First-principles data

Q: What does r2SCAN+rVV10 give for the band of the rock of CH3 bonded to Si (mixed with the antisymmetric Si-C stretch of CH3 bonded to Si; the 2nd highest in wavenumber of 3 such; 2 modes per cell) at the reacting site before the step O-SiMe3* + BCl3 → O-BCl2* + SiMe3Cl (earlier: SiMe3(NMe2) binds at O-H and loses NMe2 as HNMe2) on α-cristobalite SiO2(101) with 4.9 single silanols per nm² (1.6 nm² cell) (remark: not checked against measurements)?
A: The infrared intensity per cell for polarization perpendicular to the surface is 0.3 km/mol.

Q: What does rev-vdW-DF2 give for the band of the antisymmetric Ge-H stretch of GeH3 bonded to Si (one mode per cell) at the reacting site after the step GeH4(g) → GeH3* + H* (at the two atoms of one dimer (bare Si and bare Sn)) on bare Si(001) slab with the (2×1) reconstruction (computational cell 2.4 nm² in area) (remark: not checked against measurements; the product may have lower forms)?
A: The infrared intensity per cell for polarization perpendicular to the surface is 0.0 km/mol.